| compound | symmetry | system | functional | remark | D(E) averaged from about 0.4 eV below to about 0.4 eV above EF [states/eV per atom] |
|---|---|---|---|---|---|
| tetragonal La6GaAs | P4/mmm | silicon incorporated on the arsenic sublattice, 1 out of 4 | DFT (PBE) | - | 1.188 |
| TaNbN2 | P-6 | - | r2SCAN+rVV10 | - | 0.117 |
| hcp Au | P63/mmc | substitutional silver dopant, 1 out of 36 | DFT (PBE) | doubtful | 0.279 |
| trigonal TaNbVN3 | P3m1 | - | DFT (PBE) | - | 0.140 |
| trigonal ZrTaAlC | P-3m1 | - | DFT (PBE) | - | 0.360 |
| trigonal Pt2S3Te | P3m1 | neutral native platinum interstitial, cell size N_atoms = 24 | vdW-DF-C09 | - | 0.318 |
| rhombohedral Al4HfZrC5 | R3m | neutral aluminum vacancy defect (site 1 of 4), cell size N_atoms = 33 | DFT (PBEsol) | doubtful | 0.289 |
| trigonal WMo3N4 | P-3m1 | neutral tungsten vacancy defect, cell size N_atoms = 32 | DFT (PBEsol) | - | 0.379 |
| trigonal Sn2Si6C7Ge | P3m1 | phosphorus incorporated on the carbon sublattice (site 5 of 7), 4.76% P-doped | DFT (PBEsol) | - | 0.144 |
| cubic Ti4Co7Ge6 | Im-3m | ruthenium incorporated on the cobalt sublattice (6-fold site), 7.14% Ru-doped | PW91 | doubtful: the average over energy may be far from the value at the Fermi level itself, and can even change the other way | 0.521 |
| cubic ScN | - | - | AM05 | - | 0.040 |
| MoReS4 | P-1 | - | DFT-LDA | - | 0.413 |
| trigonal TiPtSe4 | P-3m1 | tantalum incorporated on the titanium sublattice, 1 out of 4 | DFT (PBE) | - | 0.340 |
| monoclinic NiAg2Cu2Al5 | Cm | - | r2SCAN meta-GGA | - | 0.234 |
| Nb2CuAl | Pmmm | neutral H interstitial, 32-atom cell | MS2 | - | 0.561 |
| rhombohedral MgAu2PbSn2 | R3m | - | DFT-LDA | - | 0.402 |
| Ta2Si3C5 | P3m1 | B substituting for C (site 5 of 5), 5% B | DFT (PBE) | - | 0.203 |
| CsCl-type YCu | - | - | DFT-LDA | - | 0.711 |
| hexagonal Ge3C | P63mc | neutral native carbon interstitial, cell size N_atoms = 32 | r2SCAN meta-GGA | - | 0.207 |
| trigonal V2N3 | P-3m1 | molybdenum incorporated on the vanadium sublattice, 1 out of 14 | DFT (PBE) | - | 0.453 |
| cubic Hf3ZrN4 | Pm-3m | carbon incorporated on the nitrogen sublattice (next to 6 Hf), 25% C-doped | DFT-LDA | doubtful | 0.262 |
| hexagonal ScIrAs | P-62m | sulfur incorporated on the arsenic sublattice (next to 6 Ir and 3 Sc), 16.7% S-doped | r2SCAN meta-GGA | - | 0.385 |
| orthorhombic Mg6GaSb | Pmm2 | neutral antimony vacancy defect, cell size N_atoms = 32 | DFT (PBEsol) | - | 0.432 |
| CrB-type CaSi | - | antimony incorporated on the silicon sublattice, 6.25% Sb-doped | PBE+D3 | doubtful: the average over energy may be far from the value at the Fermi level itself, and can even change the other way | 0.428 |